DFT results

crystal & system & functional & remark & atomic charge of Hf from Bader analysis [e] & net Bader charge of all ligands [e] & Δz of the Hf atom (positive outward) [angstrom] & d_min(Hf–surface) [angstrom] & no. of Hf-surface bonds left \\
\hline
fluorinated monoclinic HfO2(-111), with 18.3 F per nm² & top Hf atom (originally bonded to 6 F; already out on the surface, 6.3 Å from its lattice site) carrying 2 H (the surface has 2 F fewer), in a rebuilt form of the surface, 1.31 nm² cell & r2SCAN+rVV10 & includes a rearrangement of the surface; the surface has many rebuilt forms, and lower ones may exist; the surface is metastable, as it has a lower form & 2.73 & -1.15 & -2.75 & 2.01 & 5 \\
amorphous-state HfOF2 & top Hf atom (originally bonded to 6 F) carrying 4 Br (the surface has 4 F fewer), simulation cell with a 1.39 nm² cross-section parallel to the surface & r2SCAN+rVV10 & a state may be metastable; one site of one small amorphous model & 2.53 & -2.34 & 0.28 & 2.02 & 3 \\